Simulation summary

At the r2SCAN level, boron at a Σ3 (112)[1-10] symmetrical tilt grain boundary in face-centered cubic iridium (interstitial solute, N/A = 1.38 nm⁻²) shows a minimum B-Ir distance of 2.08 angstrom, a boron solute charge by Bader partitioning of 0.36 e and an expansion normal to the boundary relative to the clean boundary of 0.05 angstrom.